First-principles data

| compound | space group | system | method | calculated band gap [eV] | lab value |
|---|---|---|---|---|---|
| ZnHgCd2S4 | Pmm2 | - | PBEsol+D3(BJ)+U | 0.79 | - |
| Al3PAs2 | Imm2 | +3% biaxial strain in the (001) plane | rSCAN | 1.50 | - |
| Ga6LaSi | P4/mmm | on the lattice of LaGa6Al | GGA-PBEsol | 0.00 | - |
| CuLaSi2 | R-3m | - | vdW-DF3-opt1 | 0.00 | - |
| TiPt3S3Se5 | Pm | - | HSE06+D3(BJ) | 0.22 | - |
| SiGeC2 | P-4m2 | - | B1WC | 2.36 | - |
| HfReB2 | Amm2 | - | HSE | 0.00 | - |
| GaBiAg2O4 | P-3m1 | - | M06-HF | 9.00 | - |
| Ge2SeTe | R3m | +1.5% uniaxial strain along [1-100] | LAK | 0.31 | - |
| Al4NbTi3 | C2 | - | GGA-PBEsol | 0.00 | - |
| Mg4CdZnO6 | P-3m1 | -2.4% uniaxial strain along [0001], other dimensions held | M06-HF | 11.91 | - |
| Fe2VNbSb2 | P-4m2 | - | HSE | 1.25 | - |
| Ba2Sr2Zn | P4/mmm | - | HSE | 0.00 | - |
| beta-yttrium disilicate | C2/m | - | HSE | 6.61 | - |
| moissanite-6H (silicon carbide) | - | at 2.5 GPa | GFN1-xTB (tight binding) | 2.27 | SiC (6H, P63mc) at ambient pressure: band gap = 2.86 eV (298 K, indirect) |
| ZnHgMg2Se4 | P3m1 | on the lattice of Mg2HgZnS4 | DD-PBE0 | 2.07 | - |